Calculated properties

CoMgIn3 (space group Pm-3m) by mBEEF -> density of electronic states g(E) within roughly 0.4 eV on either side of the Fermi level 0.458 states/eV per atom
CrRh3 (space group Pm-3m), iron-for-chromium substitution, 1/8 substitution by HSE06 -> density of electronic states g(E) within roughly 0.4 eV on either side of the Fermi level 0.727 states/eV per atom, near-EF spin polarization 18.73 %, total spin magnetic moment of the cell 18.95 μ_B, maximum site-projected spin moment 3.846 μ_B